Simulation summary

WS₂ (tungsten disulfide), neutral W_S defect in a sheet, 36-atom supercell, W-rich conditions by DFT (PBE) → defect formation energy 5.45 eV
HfZrCN (R3m), neutral Zr vacancy, 28-atom cell, from the pure elements by DFT (PBE) (remark: doubtful: it includes the strain energy of another functional's geometry) → defect formation energy 5.19 eV